lanthanum nickel copper oxide La2NiCuO6 [R-3], (11-20) face, 8.2-Å-thick slab / HSE06 hybrid DFT / computed bandgap 0.00 eV
AuGeAs2 [I-42d], substitutional silver on the gold site (AgAu), 1/8 substitution / HSE06 hybrid DFT / substitution energy 0.25 eV
TiAg2 intermetallic [P6/mmm], (10-11) face, 8.9-Å-thick slab / HSE06 hybrid DFT (remark: doubtful: it includes the strain energy of another functional's geometry) / specific surface energy 1.26 J/m2
monoclinic As2Te3, substitutional vanadium on the tellurium site (site 1 of 3), with 5.56% vanadium / rVV10 / computed gap between the highest occupied and lowest unoccupied levels 0.000 eV
Mn2Fe3Pt2Ni3 intermetallic [P4mm], (110) face, 3.7-Å-thick slab / HSE06 hybrid DFT (remark: not the ground state) / WF 4.31 eV
orthorhombic Ba2SiO4 [Pnma] / HSE06 hybrid DFT / computed maximum gap around the Fermi energy 6.465 eV / computed gap between the highest occupied and lowest unoccupied levels 6.465 eV
manganese indium tantalum oxide Mn2InTaO6 [R3], substitutional nitrogen on the oxygen site (NO) (site 1 of 2), 1/24 substitution / HSE06 hybrid DFT / computed maximum gap around the Fermi energy 2.566 eV / computed gap between the highest occupied and lowest unoccupied levels 2.566 eV / total spin moment per cell 1 Bohr magnetons / maximum atom-resolved spin moment 4.369 Bohr magnetons
SrAuSi [P63/mmc], neutral Si vacancy, 24-atom cell / DFT (PBEsol) / DOS within ~0.4 eV of EF 0.543 states/eV per atom